Calculated properties

| compound | case | theory | remark | E_m for migration 10 Å away from the lowest-energy site [eV] |
|---|---|---|---|---|
| Al interstitial in a-MgSiO3 | charge 0, mean over cells | r2SCAN meta-GGA | not checked against measurements; a learned potential made the glass; charge or spin leaves the guest in some cells; may be too low, as a lower state was found | 3.63 |
| Ag interstitial in a-Na2Si2O5 | charge +1, mean over cells | HSE06 on r2SCAN geometries | not checked against measurements; a learned potential made the glass | 1.13 |
| Na interstitial in a-Si4O5N2 | charge 0, mean over cells | DD-PBE0 on r2SCAN geometries | not checked against measurements; a learned potential made the glass; charge or spin leaves the guest in some cells | 1.41 |
| Na interstitial in a-GeO2 | charge +1, mean over cells | r2SCAN+rVV10 on r2SCAN geometries | not checked against measurements; a learned potential made the glass | 0.46 |
| Co_i in a-SiN:H ([H] = 20 at.%) | charge 0, mean over cells | r2SCAN+rVV10 on r2SCAN geometries | not checked against measurements; the glass is a bond-switching model | 2.29 |
| one excess Y atom in methyl-terminated silicate glass (SiCOH) having 2 methyl groups per 3 Si atoms | charge +1, mean over cells | r2SCAN+rVV10 on r2SCAN geometries | not checked against measurements; the glass is a bond-switching model; charge or spin leaves the guest in some cells; a lower path may be missing; an electronic state is unsure; a saddle is unconfirmed | 4.44 |
| Sr interstitial in a-Si3N4 | charge 0, mean over cells | PBEsol on r2SCAN geometries | not checked against measurements; a learned potential made the glass; the guest binds to a flaw of the glass in some cells; a lower path may be missing | 6.03 |
| interstitial Cu atom in Si-rich hydrogenated amorphous silicon nitride (a-SiN:H) containing 13 at.% H | charge +1, mean over cells | DD-PBE0 on r2SCAN geometries | not checked against measurements; the glass is a bond-switching model | 2.19 |